Calculated properties

[HSE06 hybrid DFT] (101̄0)-oriented Y₃AuAl₃Ge₂ surface (#189), slab thickness = 6.0 Å: electronic DOS in a window of about ±0.2 eV centered on the Fermi energy = 0.139 states/eV per atom
[DFT (PBEsol)] ScInAl2N4 (Pmm2), neutral In vacancy, 32-atom cell (remark: doubtful): net magnetic moment of the simulation cell (spin only) = 0.341 Bohr magnetons, maximum local spin moment = 0.045 Bohr magnetons